RhPdZn6 (Fmmm) was studied in r2SCAN, where its mean Bader charge (Rh) equals -0.65 e, its mean Bader charge (Pd) equals -0.56 e and its mean Bader charge (Zn) equals 0.20 e.
Na₂Mg₅(PO₄)₄ (P1̄) was studied in r2SCAN, where its mean Bader charge (Na) equals 0.90 e, its mean Bader charge (Mg) equals 1.78 e, its mean Bader charge (P) equals 3.89 e and its mean Bader charge (O) equals -1.64 e.
Within r2SCAN, zinc fluoride (ZnF₂) (P4₂/nmc) is found to have a mean Bader charge (Zn) of 1.53 e and a mean Bader charge (F) of -0.76 e.
La5SnSi2 (I4/mcm) was studied in r2SCAN, where its mean Bader charge (La) equals 1.08 e, its mean Bader charge (Sn) equals -2.03 e and its mean Bader charge (Si) equals -1.67 e.
Y₂Ni₂Rh₅Zn (P4/mbm) was studied in r2SCAN, where its mean Bader charge (Y) equals 1.72 e, its mean Bader charge (Ni) equals -0.22 e, its mean Bader charge (Rh) equals -0.64 e and its mean Bader charge (Zn) equals 0.23 e.
NbNi15Si4 (P4/mmm) was studied in r2SCAN, where its mean Bader charge (Nb) equals 1.28 e, its mean Bader charge (Ni) equals -0.20 e and its mean Bader charge (Si) equals 0.42 e.
Within r2SCAN, V3Mn4Co (P4/mmm) is found to have a mean Bader charge (V) of 0.62 e, a mean Bader charge (Mn) of -0.33 e and a mean Bader charge (Co) of -0.53 e.
Sc₄MgRhIr₂ (R3̄m) was studied in r2SCAN, where its mean Bader charge (Sc) equals 1.53 e, its mean Bader charge (Mg) equals 1.41 e, its mean Bader charge (Rh) equals -1.47 e and its mean Bader charge (Ir) equals -3.03 e.